Computed values

With r2SCAN+U, we obtain for TiV2O4 (Fd-3m) a pressure coefficient of the highest-frequency mode of 4.0 cm-1/GPa, a mode Grüneisen parameter γ(ω_max) of 1.03, a lowest mode gamma of vibrations at 50 cm-1 or higher of -0.63 and a B_0 of 181 GPa.
Calculations on RhNd₂Si₃ (P6/mmm) with r2SCAN yield a pressure coefficient of the highest-frequency mode of 7.8 cm-1/GPa, a mode Grüneisen parameter γ(ω_max) of 1.86, a lowest mode gamma of vibrations at 50 cm-1 or higher of 0.9 and a B_0 of 102 GPa.
With r2SCAN, we obtain for MgZn2-type Mg₂Ba a pressure coefficient of the highest-frequency mode of 15.9 cm-1/GPa, a mode Grüneisen parameter γ(ω_max) of 1.63, a lowest mode gamma of vibrations at 50 cm-1 or higher of 0.6 and a B_0 of 22 GPa.
With r2SCAN, we obtain for YP5 (P21/m) a pressure coefficient of the highest-frequency mode of 4.8 cm-1/GPa, a mode Grüneisen parameter γ(ω_max) of 0.64, a lowest mode gamma of vibrations at 50 cm-1 or higher of 0.1 and a B_0 of 67 GPa.
Calculations on AlMnNi₂ (Fm3̄m) with r2SCAN yield a pressure coefficient of the highest-frequency mode of 3.3 cm-1/GPa, a mode Grüneisen parameter γ(ω_max) of 1.72, a lowest mode gamma of vibrations at 50 cm-1 or higher of 1.71 and a B_0 of 165 GPa.
Calculations on Co₂LaAs₂ (I4/mmm) with r2SCAN yield a pressure coefficient of the highest-frequency mode of 3.0 cm-1/GPa, a mode Grüneisen parameter γ(ω_max) of 1.03, a lowest mode gamma of vibrations at 50 cm-1 or higher of 0.65 and a B_0 of 94 GPa.
Calculations on IrO2 (P42/mnm) with r2SCAN yield a pressure coefficient of the highest-frequency mode of 5.4 cm-1/GPa, a mode Grüneisen parameter γ(ω_max) of 2.09, a lowest mode gamma of vibrations at 50 cm-1 or higher of -3.27 and a B_0 of 292 GPa.
Calculations on Hf6Co16Si7 (Fm-3m) with r2SCAN yield a pressure coefficient of the highest-frequency mode of 3.9 cm-1/GPa, a mode Grüneisen parameter γ(ω_max) of 1.74, a lowest mode gamma of vibrations at 50 cm-1 or higher of 1.3 and a B_0 of 206 GPa.
Calculations on Pr₂BC (C2/m) with r2SCAN+rVV10 (remark: In frozen waves, with the same functional and other k-points, the mode nearest to the one at 300 cm⁻¹ lies at 313, so that frequency is doubtful) yield a pressure coefficient of the highest-frequency mode of 8.2 cm-1/GPa, a mode Grüneisen parameter γ(ω_max) of 0.32, a lowest mode gamma of vibrations at 50 cm-1 or higher of 0.27 and a B_0 of 45 GPa.
Calculations on orthorhombic Nb₂BaO₆ (C222₁) with r2SCAN yield a pressure coefficient of the highest-frequency mode of 2.1 cm-1/GPa, a mode Grüneisen parameter γ(ω_max) of 0.22, a lowest mode gamma of vibrations at 50 cm-1 or higher of -3.2 and a B_0 of 94 GPa.
Calculations on SnBi₄Te₇ (P3̄m1) with r2SCAN+rVV10 yield a pressure coefficient of the highest-frequency mode of 2.3 cm-1/GPa, a mode Grüneisen parameter γ(ω_max) of 0.50, a lowest mode gamma of vibrations at 50 cm-1 or higher of 0.4 and a B_0 of 30 GPa.
With r2SCAN+U, we obtain for CrK₃O₄ (Fmm2) a pressure coefficient of the highest-frequency mode of 4.3 cm-1/GPa, a mode Grüneisen parameter γ(ω_max) of 0.18, a lowest mode gamma of vibrations at 50 cm-1 or higher of 0.16 and a B_0 of 34 GPa.